According to RPBE on r²SCAN geometries, Cu substituting for N (CuN) in Ti2CN in No. 141 (an ordered alloy) (remark: not checked against measurements) has a solution energy of Cu relative to bulk Cu and N2 of 5.05 eV. According to DD-PBE0 on r²SCAN geometries, Co dissolved interstitially in a-SiCN:H with 39% H (charge +3, Fermi level at mid-gap, mean over cells' lowest sites) (remark: not checked against measurements; the glass is a bond-switching model; charge or spin leaves the guest in some cells; an electronic state is unsure; the glass settled further in some cells; this method may prefer other sites) has an E_sol (ref. free Co atom) of 3.30 eV.